Simulation summary

Q: What does WC give for an ultrathin sheet of titanium vanadium selenide TiV2Se6?
A: The density of states within about 0.4 eV of the Fermi level is 0.472 states/eV per atom, the spin polarisation near the Fermi level is 49.81 % and the largest spin moment on one atom is 1.253 μB.

Task: estimate the HSE06 result for an AgInSeTe(11-20) slab [R3m] (8.9 Å thin film).
Answer: calculated smallest direct gap 1.039 eV